{"compound": "TiN", "space_group": "Fm-3m, no. 225", "system": "F randomly substituted for N, 2.9 defects per 100 lattice sites, i.e. 6% of the N sublattice", "method": "DFT (PBEsol)", "typical F–F nearest-neighbor distance [Å]": 4.50, "typical separation of F from its nearest N neighbour [Å]": 2.94, "typical separation of F from its nearest Ti neighbour [Å]": 2.25, "typical N–N nearest-neighbor distance [Å]": 2.96, "typical separation of N from its nearest Ti neighbour [Å]": 2.09, "typical Ti–Ti nearest-neighbor distance [Å]": 2.86}